slab model of the orthorhombic Pca21 ZrO2 (100) surface (free-standing, 6 cation layers), polar axis along c, 1×2 supercell, clean surfaces, 2 Y substituting for Zr in the outermost cation layer, 1 O vacancy, both per 51 Å² supercell / r2SCAN on r2SCAN+rVV10 geometries (remark: the same calculation in r2SCAN+rVV10 missed its lab check; the doped film is only metastable; the doped film is only metastable with the dopants in the middle) / E_seg (vs. film center, negative = favorable): -0.353 eV per Y
SiCl2I* on Si-terminated t-WSi2(112) / r2SCAN+rVV10//rev-vdW-DF2 (remark: the same calculation in rev-vdW-DF2 missed its lab check) / formation energy with HCl(g), SiH4(g), HI(g) and H2(g) as reference species: -3.72 eV
Pd [Fm-3m], intrinsic stacking fault on (111) / PBEsol on r2SCAN geometries / fault energy per unit area: 167 mJ/m²
asymmetric 38.8° grain boundary (-8 -11 10)/(16 -5 -2) (Σ95) in bcc Mo / RPBE (remark: not checked against measurements) / interfacial energy of the grain boundary: 2.02 J m-2
the reactant complex of the gas-phase ligand exchange MoO2Cl2 + Al(CH3)3 → MoO2(CH3)Cl + Al(CH3)2Cl, singlet / ωB97X-D3(BJ) / entropy relative to the separated reactants at 298 K and 1 bar: -180.7 J/(mol K) / r_O–Al (extra reactant–reactant bond): 1.95 Å / Mayer bond order of the additional O–Al bond between the two reactants: 0.46 / Hirshfeld partial charge summed over the first reactant's atoms: 0.11 e
amorphous mixed oxide of indium, gallium and zinc in the atomic proportions 1:1:4, O atom (neighbours Ga at 1.85 Å (which has 4 O), Zn at 1.90 Å (4 O), Zn at 1.97 Å (4 O)), undefected host, quenched structure no. 2 / r2SCAN ΔSCF (remark: not checked against measurements; a learned potential made the glass) / E_B(O 1s) − ⟨E_B(O 1s, defect-free film)⟩: 0.32 eV
gas-phase ion-pair formation e⁻ + SiF3(NMe2) → SiF2(NMe2)⁺ + F⁻ + e⁻ / PBE0-D3(BJ)//ωB97X-D3(BJ) (remark: not checked against measurements) / 0 K thermochemical threshold energy: 10.68 eV
Si–Cl bond cleavage by F⁻ in Si(SiH3)3–Cl (a cluster model of halogen-etched silicon) in aqueous solution, microsolvated by 2 extra waters, 1 mol/L etchant, associative route / r2SCAN-D4/SMD//B3LYP-D4 (remark: this method missed its lab check; no saddle was found, so a constrained structure stands in for it) / G(TS2) − G(separated reactants) for the Si–Cl bond-breaking step at 25 °C: 9.5 kJ/mol
amorphous InGaZnO4 of low density (5.24 g/cm³), O atom (bonded to 1 In and 2 Zn; 2.93 Å from the defect) at interstitial H (charge -1; as H on metal; nearest metals Zn at 1.7 Å, Zn at 1.8 Å, Zn at 3.5 Å, Ga at 3.6 Å and In at 3.7 Å) / DFT-r2SCAN (remark: not checked against measurements; a learned potential made the glass; usually not the lowest form at this charge; includes a lasting rearrangement of the glass; without the cell's charged background, about 0.2 eV higher per unit of positive charge; with the core hole its sign may differ) / O 1s binding energy shift in the initial-state approximation, relative to the O mean in the pristine film: -0.39 eV / initial-state oxygen 1s core-electron binding energy minus that of the same atom without the defect: -0.36 eV
the aqueous oxidation of the Ga-N bond of GaCl2(H2O)-NH2 (a cluster model of GaN) by H2O2, 3 further explicit waters, etchant at 1 mol/L, multistep oxidation / ωB97M-V/SMD//B3LYP-D4 (remark: this method missed its lab check; probably too high, as this functional overestimates saddles with a long O-O bond; the metal has fewer neighbors than in many solids, so may react far more easily than its film; the metal may hold too few waters; ωB97M-V's barriers on metals are below measured ones) / ΔG‡(25 °C, largest rise from reactants or any earlier minimum): 165.5 kJ/mol / per-bond log10 TST rate (rate in s⁻¹) for 1 M etchant at T = 25 °C: -16.2
SiHCl3 adsorbed on Si-terminated TiSi2(111) (Strukturbericht C54) / detailed balance with unit sticking on optB88-vdW//rev-vdW-DF2 (remark: the same calculation in rev-vdW-DF2 missed its lab check on binding energies; an adsorbed state has a lower form, perhaps behind a barrier; a pose with a barely broken bond is lower; some starts fell apart, so it may be short-lived) / log10 k_des (s⁻¹) at 200 °C: 11.4 / log10 k_des (s⁻¹) at 300 °C: 12.1 / log10 k_des (s⁻¹) at 400 °C: 12.6
polar Pca2₁ phase of ZrO2 with 6.25 cat.% Ce, Zr30Ce2O64 SQS (one configuration), (001) film, in-plane strain -3% biaxial, single domain, long axis labelled 1, polarization axis labelled 3 with its sense taken from the fluorite parent / DFT-r2SCAN (remark: not checked against measurements) / e31: -0.62 C m⁻² / e32: -2.06 C m⁻² / e15: 0.03 C m⁻² / e24: 0.92 C m⁻²
the gas-phase dissociative electron attachment e⁻ + Zr(CF3)Cl3 → ZrCl3 + CF3⁻ / r2SCAN-D4//ωB97X-D3(BJ) (remark: not checked against measurements) / 0 K thermochemical threshold energy: 1.15 eV
gaseous V(NH2)4, name: tetraamidovanadium / PBE0-D3(BJ)//ωB97X-D3(BJ) (remark: not checked against measurements) / vertical IP: 7.60 eV / adiabatic IE: 6.89 eV / electron affinity (adiabatic): 0.48 eV / anion VDE: 1.16 eV
reaction SiCH2CHCH2* → CH2CHCH2* + Si* on Si-terminated IrSi(011) (axes b < a < c) / rev-vdW-DF2 (remark: not checked against measurements) / surface reaction energy ΔE, each adsorbate in its own cell: 0.00 eV
non-polar orthorhombic (Pbcn) Hf0.5Zr0.5O2 with Cd on 3.12% of the cation sites and compensating vacancies on 1.56% of the O sites, stress-free, one quasi-random Zr16Hf15CdO63 cell / DFT-PBEsol (remark: not checked against measurements) / ΔE vs. Pca2_1: 102.1 meV per formula unit